First-principles data

1. Fr2TiTe3O12 [R-3m]: r2SCAN meta-GGA 2p-projected electron count per O site in the occupied bands 5.0, O 2p-band center vs. VBM (occupied states) -2.30 eV
2. Y4Pd3Ga16 [P4/mmm, #123]: r2SCAN meta-GGA 4d-projected electron count per Y site in the occupied bands 2.3, occupied Y 4d band centre relative to EF -3.02 eV, 4d-projected electron count per Pd site in the occupied bands 9.2, occupied Pd 4d band centre relative to EF -4.32 eV, 4s-projected electron count per Ga site in the occupied bands 1.1, occupied Ga 4s band centre relative to EF -6.80 eV
3. ScFeC2 [P4/nmm, #129]: r2SCAN meta-GGA 3d-projected electron count per Sc site in the occupied bands 1.8, occupied Sc 3d band centre relative to EF -3.27 eV, 3d-projected electron count per Fe site in the occupied bands 6.7, occupied Fe 3d band centre relative to EF -2.65 eV, 2p-projected electron count per C site in the occupied bands 3.3, occupied C 2p band centre relative to EF -5.12 eV
4. HfIrPtZn [F-43m]: r2SCAN meta-GGA 3d-projected electron count per Zn site in the occupied bands 10, occupied Zn 3d band centre relative to EF -7.59 eV
5. Sc5Mg4Au [P4/mmm, #123]: r2SCAN meta-GGA 3d-projected electron count per Sc site in the occupied bands 2.0, occupied Sc 3d band centre relative to EF -1.08 eV, 5d-projected electron count per Au site in the occupied bands 9.6, occupied Au 5d band centre relative to EF -5.20 eV
6. C19H11Cl2F3N4O [Cc, #9]: r2SCAN+rVV10 2p-projected electron count per C site in the occupied bands 2.6, C 2p-band center vs. VBM (occupied states) -4.77 eV, 1s-projected electron count per H site in the occupied bands 0.7, H 1s-band center vs. VBM (occupied states) -5.55 eV, 2p-projected electron count per O site in the occupied bands 4.6, O 2p-band center vs. VBM (occupied states) -2.97 eV
7. Bi2ZnF8 [C2/m, #12]: r2SCAN meta-GGA 2p-projected electron count per F site in the occupied bands 5.7, F 2p-band center vs. VBM (occupied states) -2.80 eV
8. Ba2PdTaO6 [Fm-3m, #225]: r2SCAN meta-GGA 5p-projected electron count per Ba site in the occupied bands 5.9, occupied Ba 5p band centre relative to EF -11.78 eV, 4d-projected electron count per Pd site in the occupied bands 8.1, occupied Pd 4d band centre relative to EF -3.83 eV, 5d-projected electron count per Ta site in the occupied bands 2.4, occupied Ta 5d band centre relative to EF -4.89 eV